* C(CH₃)CH₂CH₂CH₂CH ring adsorbed on Ir(111): RPBE//rev-vdW-DF2 (remark: the same calculation in rev-vdW-DF2 missed its lab check) surface binding energy of the adsorbate, E_b (negative if bound) 0.21 eV, formation energy relative to CH₄(g) and H₂(g) 6.19 eV
* the reactant complex of the gas-phase reaction MoOF4 + C6H5OH → MoO(OC6H5)F3 + HF, singlet; second reactant: a molecular model of a phenolic hydroxyl; surface modeled: an oxidised carbon mask, or a resist: PW6B95-D3(BJ)//ωB97X-D3(BJ) (remark: not checked against measurements) H − H(separated reactants) at 298 K -55.4 kJ/mol